[vdW-DF] tetragonal LaNiRuSi2 (space group No. 129): density of states N(E) averaged over approximately E_F ± 0.2 eV = 0.533 states/eV per atom
[HSE06] orthorhombic MnFe3 (space group No. 51): density of states N(E) averaged over approximately E_F ± 0.2 eV = 0.362 states/eV per atom, near-E_F spin polarization = -46.48 %, maximum site-projected spin moment = 3.578 μB
[PBEsol] monoclinic CoPtNi2Si4 (space group No. 6), -2% uniaxial strain along [100]: density of states N(E) averaged over approximately E_F ± 0.2 eV = 0.277 states/eV per atom, σ (uniaxial, tension positive) = -4.710 GPa
[AM05] tetragonal LaAu2Li2 (space group No. 139), +0.8% biaxial strain in the (001) plane: density of states N(E) averaged over approximately E_F ± 0.2 eV = 0.466 states/eV per atom, energy relative to the unstrained structure = 0.749 meV per atom, mean in-plane stress (negative in compression) = 0.757 GPa
[BEEF-vdW] orthorhombic Hf3NiN (space group No. 63): density of states N(E) averaged over approximately E_F ± 0.2 eV = 0.457 states/eV per atom
[MS1] tetragonal Co2Pt4AuNi (space group No. 99): density of states N(E) averaged over approximately E_F ± 0.2 eV = 0.672 states/eV per atom, near-E_F spin polarization = -42.50 %, maximum site-projected spin moment = 2.133 μB
[HSE06] rhombohedral DyRbSe2 (space group No. 166) (remark: doubtful: the run may have ended in a false, metastable or unconverged electronic or spin state): density of states N(E) averaged over approximately E_F ± 0.2 eV = 0.717 states/eV per atom, near-E_F spin polarization = -100 %
[mBEEF] CeIrAl4Ga2 (space group P4/mmm), on the lattice of CeIrAl4Si2 (remark: doubtful: a missing or small moment may come from starting with too little spin, or none): density of states N(E) averaged over approximately E_F ± 0.2 eV = 0.688 states/eV per atom
[PBEsol] hexagonal V2InC (space group No. 194): density of states N(E) averaged over approximately E_F ± 0.2 eV = 0.621 states/eV per atom
[PBEsol] monoclinic Sc2Cr2CSi2 (space group No. 12): density of states N(E) averaged over approximately E_F ± 0.2 eV = 0.384 states/eV per atom
[r2SCAN] monoclinic Y4SnTe4 (space group No. 12), +0.75% biaxial strain in the (100) plane: density of states N(E) averaged over approximately E_F ± 0.2 eV = 0.056 states/eV per atom, energy relative to the unstrained structure = 0.787 meV per atom, mean in-plane stress (negative in compression) = 0.544 GPa
[r2SCAN] tetragonal Ag3In4Sn (space group No. 99), on the lattice of Ni3In4Sn (remark: doubtful): density of states N(E) averaged over approximately E_F ± 0.2 eV = 0.305 states/eV per atom
[SOGGA] tetragonal LaIr2Al2 (space group No. 139): density of states N(E) averaged over approximately E_F ± 0.2 eV = 0.505 states/eV per atom
[r2SCAN+rVV10] cubic Cr6NiPt (space group No. 200): density of states N(E) averaged over approximately E_F ± 0.2 eV = 1.401 states/eV per atom
[r2SCAN] tetragonal CoNi2Ga (space group No. 123), -1% biaxial strain in the (001) plane: density of states N(E) averaged over approximately E_F ± 0.2 eV = 0.571 states/eV per atom, average v_F = 2.924 10⁵ m/s, near-E_F spin polarization = -60.99 %, maximum site-projected spin moment = 1.777 μB, energy relative to the unstrained structure = 1.330 meV per atom, mean in-plane stress (negative in compression) = -2.039 GPa
[AM05] Ba4Mg3Zn (space group P4/mmm): density of states N(E) averaged over approximately E_F ± 0.2 eV = 0.830 states/eV per atom
[rev-vdW-DF2] monoclinic Hf2ZrSe4Te2 (space group No. 8), at 4 GPa: density of states N(E) averaged over approximately E_F ± 0.2 eV = 0.237 states/eV per atom
[vdW-DF] tetragonal LiZrPtIn (space group No. 129): density of states N(E) averaged over approximately E_F ± 0.2 eV = 0.220 states/eV per atom
[r2SCAN] orthorhombic CSi4 (space group No. 44), +4.5% biaxial strain in the (001) plane (remark: doubtful: the k-mesh, or the interpolation on it, may be too coarse): density of states N(E) averaged over approximately E_F ± 0.2 eV = 0.036 states/eV per atom
[PBEsol] tetragonal AuCu2Hg (space group No. 119): density of states N(E) averaged over approximately E_F ± 0.2 eV = 0.291 states/eV per atom, average v_F = 11.70 10⁵ m/s, C11 = 149.2 GPa, C12 = 158.0 GPa, C13 = 126.1 GPa, C33 = 183.1 GPa
[rev-vdW-DF2] monoclinic Mn2CoS2O4 (space group No. 8): density of states N(E) averaged over approximately E_F ± 0.2 eV = 0.386 states/eV per atom, maximum site-projected spin moment = 2.762 μB
[HSE06] tetragonal Sc4ZrAg (space group No. 123), +2.4% biaxial strain in the (001) plane: density of states N(E) averaged over approximately E_F ± 0.2 eV = 0.857 states/eV per atom, energy relative to the unstrained structure = 9.667 meV per atom, mean in-plane stress (negative in compression) = 2.523 GPa
[rMS-RPBEl] tetragonal YNi2P2 (space group No. 129): density of states N(E) averaged over approximately E_F ± 0.2 eV = 0.328 states/eV per atom
[r2SCAN] tetragonal EuZnSbF (space group No. 129), +2.25% shear strain between [001] and [100]: density of states N(E) averaged over approximately E_F ± 0.2 eV = 2.030 states/eV per atom, near-E_F spin polarization = 98.95 %, maximum site-projected spin moment = 6.551 μB
[rev-vdW-DF2] V2CrS4Se2 (space group P3m1), +0.75% biaxial strain in the (0001) plane: density of states N(E) averaged over approximately E_F ± 0.2 eV = 0.490 states/eV per atom, near-E_F spin polarization = -35.53 %, maximum site-projected spin moment = 0.708 μB, energy relative to the unstrained structure = 1.136 meV per atom, mean in-plane stress (negative in compression) = 1.505 GPa
[WC] hexagonal C40 TiSi2: density of states N(E) averaged over approximately E_F ± 0.2 eV = 0.419 states/eV per atom
[PBEsol] cubic MnNi2Li (space group No. 225) (remark: doubtful): density of states N(E) averaged over approximately E_F ± 0.2 eV = 0.363 states/eV per atom
[r2SCAN] cubic PuCo2 (space group No. 227) (remark: doubtful: the cell isn't fully relaxed): density of states N(E) averaged over approximately E_F ± 0.2 eV = 1.855 states/eV per atom, near-E_F spin polarization = 62.97 %, maximum site-projected spin moment = 4.505 μB
[LDA] monoclinic HfZr3N4 (space group No. 12), -0.75% uniaxial strain along [100]: density of states N(E) averaged over approximately E_F ± 0.2 eV = 0.315 states/eV per atom
[r2SCAN] tetragonal TaRu, at 4 GPa: density of states N(E) averaged over approximately E_F ± 0.2 eV = 0.915 states/eV per atom, average v_F = 5.172 10⁵ m/s
[HSEsol] hexagonal HfTe2 (space group No. 186): density of states N(E) averaged over approximately E_F ± 0.2 eV = 0.129 states/eV per atom
[PBEsol] monoclinic Nb3Ta7 (space group No. 12): density of states N(E) averaged over approximately E_F ± 0.2 eV = 1.345 states/eV per atom